Calculated properties

r²SCAN+SOC run on (110)-oriented cubic VCrFeSi surface (F-43m), 4.0 Å thin film (remark: doubtful) finished: average DOS within approximately ±0.2 eV of the Fermi level = 0.385 states/eV per atom, largest atomic spin magnetic moment = 2.919 Bohr magnetons, largest magnitude of the atomic orbital moment μL = 0.032 Bohr magnetons
HSE06 run on (11-20)-oriented rhombohedral Ti4CuAl3 surface (R3m), 7.1 Å thin film (remark: doubtful: the k-mesh, or the interpolation on it, may be too coarse) finished: average DOS within approximately ±0.2 eV of the Fermi level = 0.493 states/eV per atom
r²SCAN run on (100)-oriented tetragonal RbK2PtO4 surface (I-4m2), 9.5 Å thin film finished: average DOS within approximately ±0.2 eV of the Fermi level = 1.413 states/eV per atom
HSE06 run on (010)-oriented orthorhombic HfTi2Sb surface (Cmcm), 10.0 Å thin film finished: average DOS within approximately ±0.2 eV of the Fermi level = 0.546 states/eV per atom